ReBe3 (space group Pm-3m, no. 221) by r²SCAN -> crystal density 9.23 g/cm³, energy relative to competing phases 138 meV atom⁻¹, E_coh 4.91 eV/atom, DOS at E_F 0.33 per eV per atom
LiPtH2 (space group R-3m, no. 166) by r2SCAN, from the Fermi surface -> ⟨ω_p⟩ 5.59 eV
BaHgTeS (space group Cmc2_1, no. 36) by r2SCAN with independent particles and vdW-DF-cx's gap, at long wavelengths -> IPA birefringence Δn(0) in the static limit 0.393, long-wavelength refractive index (IPA) 3.08
plumbous bromide (space group Fm-3m, no. 225), temperature: 300 by PET-OMAD, anharmonic (SCPH), static frequency at 300 K (on a structure that the potential relaxed and DFT didn't) -> lowest static optical phonon frequency at Γ (SCPH, ML potential, 300 K) 49 cm-1
rubidium beryllium borate fluoride (space group R32, no. 155) by r2SCAN+rVV10 -> crystal density 3.05 g/cm³, energy relative to competing phases -28 meV atom⁻¹, E_coh 5.88 eV/atom
Rb2ZrO3 (space group Cmcm) by r²SCAN -> electron density-of-states effective mass 0.47 m₀, minimum directional electron effective mass 0.47 m₀, m*_e along the heaviest axis 0.49 m₀, splitting between the lowest and next conduction bands at the conduction band minimum 1.07 eV, DOS effective mass m_d* for holes 3.64 m₀, minimum eigenvalue of the hole effective-mass tensor 1.22 m₀
ZrS (space group P4/nmm) by r²SCAN -> net magnetization 0.00 μB per atom
Mg2GeO4 (space group Pnma) by r2SCAN+rVV10 -> formation energy per atom -2.60 eV/atom
NiRhH2 (space group R-3m) by PBEsol with the coupling to phonons -> electronic specific heat coefficient γ 7.34 mJ/(mol K²)
SrSc2Se4 (space group P2/m, no. 10) by r2SCAN+rVV10 -> crystal density 4.36 g/cm³, energy relative to competing phases 44 meV atom⁻¹, E_coh 5.10 eV/atom
Na2PtTe (space group Cmcm, no. 63) by HSE -> theoretical E_gap 0.00 eV
double perovskite Ba2ScNbO6 by GW (G0W0 from r2SCAN) -> theoretical E_gap 4.61 eV
HfZrSe3S3 (space group Pm, no. 6) by HSE -> theoretical smallest direct gap 1.36 eV
Cs6PdAu4H18 (space group I-42m, no. 121) by r2SCAN+rVV10 -> theoretical smallest direct gap 3.02 eV
Sc5B6 (space group P-6m2, no. 187) by DFT-LDA -> V/N 12.0 Å3/atom
CaPdIn4 (space group Cmcm, no. 63) by r2SCAN, from the optical spectrum -> free-carrier plasma frequency ω_p 5.29 eV
SnSb2Te3I2 (space group R-3m) by HSE -> theoretical E_gap 0.92 eV
Ba2SnPoO6 (space group Fm-3m, no. 225) by HSE -> theoretical E_gap 2.58 eV
Be2(SCN)2S (space group P-3m1, no. 164) by r2SCAN+rVV10 -> theoretical smallest direct gap 1.00 eV
CdGeSiO5 (space group P2_1, no. 4) by r²SCAN -> conduction-band effective mass 0.48 m₀
Ca2Cu2I (space group P6_3/mmc, no. 194) by r²SCAN -> V/N 25.8 Å3/atom
BaZnP2 (space group P21/m) by r2SCAN+rVV10 -> net magnetization 0.00 μB per atom
LuAu2In (space group Fm-3m) by r2SCAN, for the best-conducting or the mean polarisation -> energy of the first plasmon for the polarisation of highest conductivity or averaged over polarisations 12.21 eV
Sb(NH2)S (space group Immm, no. 71) by r2SCAN with independent particles and optB86b-vdW's gap, where absorption reaches 1 per μm (remark: by direct transitions alone, 0.03 eV above the indirect gap) -> optical absorption edge taken at α = 1 μm⁻¹ 0.42 eV